[ωB97X-D3(BJ)] the transition state of the gas-phase protolysis Co(CH2CHCH2)(CO)3 + (CH3)3CNH2 → Co((CH3)3CNH)(CO)3 + CH3CHCH2, singlet path: d(H–C) of the forming bond = 1.33 Å, Mayer bond order of the developing hydrogen–carbon bond = 0.62
[ωB97X-D3(BJ)] transition state of the gas-phase protolysis Mo(CH2CHCH2)Cp(CO)2 + H2O2 → Mo(OOH)Cp(CO)2 + CH3CHCH2, along the singlet reaction coordinate: d(H–C) of the forming bond = 1.37 Å, Mayer bond order of the developing hydrogen–carbon bond = 0.54
[ωB97X-D3(BJ)] reactant complex of the gas-phase protolysis Ir(cod)Cp + HI → Ir(cod)I + CpH, singlet; cod: 1,5-cyclooctadiene: H-C bond distance (bond that forms during the reaction) = 2.66 Å, MBO of the H–C bond that forms in the reaction = 0.00
[ωB97X-D3(BJ)] saddle point for the gas-phase AlH(CH3)(OH) + H2O → AlH(OH)2 + CH4 protonolysis reaction, along the singlet reaction coordinate: d(H–C) of the forming bond = 1.48 Å, Mayer bond order of the developing hydrogen–carbon bond = 0.37
[ωB97X-D3(BJ)] the gas-phase silylation MoHCp(CO)3 + SiH4 → MoH(SiH3)(CO)3 + CpH: newly formed H–C bond distance in product 2 = 1.11 Å, second-product Mayer bond order for the newly created H–C bond = 0.92
[ωB97X-D3(BJ)] the reactant complex of the gas-phase protolysis Cu(P(CH3)3)Cp + HCOOH → Cu(P(CH3)3)(HCOO) + CpH, singlet: H-C bond distance (bond that forms during the reaction) = 2.53 Å, MBO of the H–C bond that forms in the reaction = 0.05
[ωB97X-D3(BJ)] transition state of the gas-phase protolysis ScCp3 + N2H4 → Sc(NH2NH)Cp2 + CpH, singlet pathway, elementary step 2 of 2: H-C bond distance (bond that forms during the reaction) = 1.39 Å, MBO of the H–C bond that forms in the reaction = 0.58
[ωB97X-D3(BJ)] reactant complex of the gas-phase protolysis MgCp2 + N2H4 → Mg(NH2NH)Cp + CpH, spin multiplicity 1: H-C bond distance (bond that forms during the reaction) = 2.59 Å, MBO of the H–C bond that forms in the reaction = 0.00